Computed values

| crystal | system | functional | remark | result |
|---|---|---|---|---|
| freestanding HfO₂ membrane with (101) faces and 5 cation layers, derived from the tetragonal P42/nmc polymorph | indexed with a = 3.6 Å, b = 3.6 Å, c = 5.2 Å, (1×2) surface cell, unpassivated | r2SCAN+rVV10 | not checked against measurements; it may have no barrier to the lower form; only metastable | average surface M–O_2c bond length 2.04 angstrom; mean Bader charge qB of μ_2-O at the surface -1.28 e; average surface M–O_3c bond length 2.19 angstrom; mean Bader charge qB of μ_3-O at the surface -1.34 e; average surface M–O_4c bond length 2.20 angstrom; mean Bader charge qB of μ_4-O at the surface -1.34 e |
| a free-standing (100) film of 8 cation layers cut from tetragonal (P42/nmc) ZrO2 | indexed on a 3.6 × 3.6 × 5.2 Å cell, at -3% biaxial strain, bare | r2SCAN+rVV10 | not checked against measurements; the film left that phase as it relaxed, and what it became depends on the search | average surface M–O_2c bond length 2.04 angstrom; mean Bader charge qB of μ_2-O at the surface -1.24 e; average surface M–O_3c bond length 2.13 angstrom; mean Bader charge qB of μ_3-O at the surface -1.31 e |
| polar o-phase (Pca21) Hf₀.₅Zr₀.₅O₂ (011) film with 8 layers of metal ions and vacuum on both sides | polar axis c, Hf and Zr in alternate planes, with 1 × (O²⁻ added on the positive face and O²⁻ taken off on the negative face) per 37 Å² cell | r2SCAN+rVV10 | not checked against measurements; it may have no barrier to the lower form; only metastable | average metal–oxygen bond distance for O bonded to 2 cations at the positively poled surface 1.99 angstrom; average Bader charge of 2-fold coordinated O on the positive polar surface -1.26 e; average metal–oxygen bond distance for O bonded to 3 cations at the positively poled surface 2.14 angstrom; average Bader charge of 3-fold coordinated O on the positive polar surface -1.34 e |
| a free-standing (100) film of 6 cation layers cut from brookite (Pbca) TiO2 | indexed on a 9.2 × 5.4 × 5.1 Å cell, with 4 H2O taken up on each face per 28 Å² cell | r2SCAN+rVV10 | not checked against measurements | average surface M–O_2c bond length 1.89 angstrom; mean Bader charge qB of μ_2-O at the surface -1.17 e; average surface M–O_3c bond length 1.93 angstrom; mean Bader charge qB of μ_3-O at the surface -1.16 e; mean Bader charge on H₂O at the surface with no bonds to cations 0.00 e; average bond length of surface H₂O bonded to 1 metal atom 2.11 angstrom |